Computed values

AlAuB₇Ru₃ (Pm, no. 6), (001)-plane biaxial strain: -1%
functional: PBE
DOS within ~0.4 eV of EF: 0.265 states/eV per atom

CGe₈Si₇ (Cm, no. 8), under 2 GPa
functional: LDA
DOS within ~0.4 eV of EF: 0.080 states/eV per atom

Mo₃Se₄Te₄Ti (P3m1, no. 156), (0001)-plane biaxial strain: -1%
functional: vdW-DF2
DOS within ~0.4 eV of EF: 0.310 states/eV per atom

RuZrMo4N6 (P3m1), +1% uniaxial strain along [1-100]
functional: PBEsol
DOS within ~0.4 eV of EF: 0.551 states/eV per atom

Ir₂MoO₈W (Pmmm, no. 47)
functional: TPSS
DOS within ~0.4 eV of EF: 0.351 states/eV per atom

CrNbO₁₀Te₂ (P4, no. 75)
functional: PBE
DOS within ~0.4 eV of EF: 0.182 states/eV per atom

Nb₃O₈Ta (Cmmm, no. 65), under uniaxial strain of +1% in the [001] direction, other dimensions fixed
functional: r2SCAN
DOS within ~0.4 eV of EF: 0.330 states/eV per atom
strain energy: 1.176 meV/atom
uniaxial stress (+ tensile, − compressive): 3.278 GPa

ZrNb7N8 (Cmmm)
functional: WC
DOS within ~0.4 eV of EF: 0.447 states/eV per atom

Au₄In₇Sb (Amm2, no. 38), under 4 GPa
functional: LDA
DOS within ~0.4 eV of EF: 0.303 states/eV per atom

HfO₈TiV₂ (Imm2, no. 44), (001) biaxial strain, ε∥ = +1.6%, ε⊥ = 0
functional: LAK
DOS within ~0.4 eV of EF: 0.294 states/eV per atom
spin polarization near the Fermi level: 99.97 %
largest atomic spin magnetic moment: 1.131 μB

C₆GeSi₇ (R3m, no. 160)
functional: rSCAN
DOS within ~0.4 eV of EF: 0.119 states/eV per atom

Nb2WMoS8 (P-6m2), +1% uniaxial strain along [11-20]
functional: GFN1-xTB (tight binding)
remark: doubtful: it relaxed to a cell whose proportions differ from the given one's by over 8%
DOS within ~0.4 eV of EF: 0.485 states/eV per atom
strain energy: 0.726 meV/atom
uniaxial stress (+ tensile, − compressive): 1.242 GPa

AlC₃Ta₄ MAX phase
functional: PBE
DOS within ~0.4 eV of EF: 0.299 states/eV per atom

B₈LaThW₂ (Amm2, no. 38), (001) biaxial strain, ε∥ = +1.5%, ε⊥ = 0
functional: r2SCAN
DOS within ~0.4 eV of EF: 0.249 states/eV per atom
strain energy: 8.437 meV/atom
average in-plane stress (tensile positive): 7.450 GPa

CGa₄ (R3̄m, no. 166), (0001)-plane biaxial strain: +1%
functional: PBE
DOS within ~0.4 eV of EF: 0.313 states/eV per atom
strain energy: 0.955 meV/atom
average in-plane stress (tensile positive): 0.887 GPa

Ba₃NbO₉Ti₂ (Cmmm, no. 65)
functional: RPBE
remark: doubtful
DOS within ~0.4 eV of EF: 0.203 states/eV per atom

ScB5N6 (P3m1), on the lattice of AlB5N6
functional: PBE+D3(BJ)
remark: doubtful: the average over energy may be far from the value at the Fermi level itself, and can even change the other way
DOS within ~0.4 eV of EF: 0.103 states/eV per atom

CaPt₁₀Sr (P6/mmm, no. 191), at the lattice parameters of BaSrPt₁₀
functional: PBE
DOS within ~0.4 eV of EF: 0.757 states/eV per atom

MoTe₈W₃ (Pm, no. 6), uniaxial [001] strain of +1.5%
functional: PBE+D3(BJ)
DOS within ~0.4 eV of EF: 0.306 states/eV per atom
strain energy: 0.706 meV/atom
uniaxial stress (+ tensile, − compressive): 0.402 GPa

Si₄Ti₃Zr (P2₁/m, no. 11)
functional: rSCAN
DOS within ~0.4 eV of EF: 0.358 states/eV per atom

Nb₃O₈W (P2/m, no. 10)
functional: PBE
DOS within ~0.4 eV of EF: 0.454 states/eV per atom

In (Pm3̄m, no. 221)
functional: PBEsol
DOS within ~0.4 eV of EF: 0.521 states/eV per atom

InSb-IV (Cmcm, no. 63)
functional: r2SCAN
DOS within ~0.4 eV of EF: 0.376 states/eV per atom
energy relative to zinc blende: 181.2 meV/atom

O₅TaV (Cmmm, no. 65), under 6 GPa
functional: PBEsol
DOS within ~0.4 eV of EF: 0.126 states/eV per atom

Si8C7Ge (Pm)
functional: r2SCAN
DOS within ~0.4 eV of EF: 0.070 states/eV per atom

ReS₈W₃ (P6̄m2, no. 187), under 1.5 GPa
functional: PBE
DOS within ~0.4 eV of EF: 0.247 states/eV per atom

Al₇Cu₂Ru₅ (P4/mmm, no. 123), (001)-plane biaxial strain: +1.6%
functional: PBEsol
remark: doubtful: the average over energy may be far from the value at the Fermi level itself, and can even change the other way
DOS within ~0.4 eV of EF: 0.480 states/eV per atom

C₅Ti₈ (R3̄m, no. 166)
functional: r2SCAN+D3(BJ)-ATM
DOS within ~0.4 eV of EF: 0.469 states/eV per atom

CuGa₂O₄ (Fd3̄m, no. 227), at the lattice parameters of CuRh₂O₄
functional: PBEsol
DOS within ~0.4 eV of EF: 0.466 states/eV per atom
spin polarization near the Fermi level: -77.08 %
largest atomic spin magnetic moment: 0.608 μB

AlAs₆B₅ (Amm2, no. 38), under 2 GPa
functional: GFN1-xTB (tight binding)
DOS within ~0.4 eV of EF: 0.110 states/eV per atom

Hf₂Se₅Te₃Zr₂ (Pm, no. 6), (100)-plane biaxial strain: +2.4%
functional: r2SCAN
DOS within ~0.4 eV of EF: 0.132 states/eV per atom

O₂V (I4/mmm, no. 139), nonmagnetic calculation
functional: TPSS
DOS within ~0.4 eV of EF: 0.641 states/eV per atom